Calculated properties

Q: What does DFT-PBEsol give for tetragonal Ba$_{2}$FeNbO$_{6}$ (barium iron niobate) (P4/mmm, No. 123) (remark: not the ground state)?
A: The formation energy per atom is -2.59 eV/atom.

Task: estimate the DFT-PBEsol result for cubic PtCuNi (F$\bar{4}$3m, No. 216).
Answer: lowest zone-centre optic mode frequency (negative when imaginary) 149.5 cm⁻¹

Task: estimate the MACE-MPA-0 (machine-learned potential) result for Co2RhNiP2 (P-62m).
Answer: cell volume per atom 11.6 Å³/atom

Task: estimate the MACE-MPA-0 (machine-learned potential) result for cubic KLaZrRuO$_{6}$ (F$\bar{4}$3m, No. 216).
Answer: cell volume per atom 13.4 Å³/atom

Task: estimate the MACE-MPA-0 (machine-learned potential) result for tetragonal Ir$_{4}$NiSi$_{10}$ (I4/m, No. 87).
Answer: bulk modulus K 181 GPa

Q: What does revPBE+D3(BJ) give for rhombohedral AgAlSSe (R3m, No. 160) (-3% biaxial strain in the (0001) plane)?
A: The strain energy is 7.512 meV/atom and the mean in-plane normal stress in the tension-positive convention is -1.794 GPa.

Task: estimate the PET-OMAD-S (machine-learned potential) result for cubic HfNi$_{4}$Sn (F$\bar{4}$3m, No. 216) (-1% biaxial strain in the (001) plane).
Answer: cell volume per atom 13.1 Å³/atom

Q: What does DFT-r2SCAN give for HfCo2 (Fd-3m) (at 12 GPa)?
A: The theoretical E$_{g}$ is 0.00 eV.

Task: estimate the DFT-PBEsol result for tetragonal K$_{3}$VO$_{4}$ (potassium orthovanadate) (I$\bar{4}$2m, No. 121) (remark: doubtful).
Answer: hole eff. mass (directional harmonic avg.) 5.388 mₑ

Task: estimate the HSEsol result for monoclinic ordered ZrS$_{0.25}$Se$_{0.25}$Te$_{1.5}$ (Pm, No. 6).
Answer: theoretical E$_{g}$ 0.00 eV

Q: What does DFT-PBEsol give for monoclinic ScYSi$_{2}$O$_{7}$ (C2, No. 5)?
A: The formation energy per atom is -3.30 eV/atom.

Task: estimate the WC result for monoclinic CoNiAu$_{2}$Sn$_{4}$ (C2/m, No. 12) (-3% biaxial strain in the (001) plane).
Answer: density of states N(E) averaged over approximately E$_{F}$ ± 0.2 eV 0.496 states/eV per atom, strain energy 16.53 meV/atom and mean in-plane normal stress in the tension-positive convention -4.557 GPa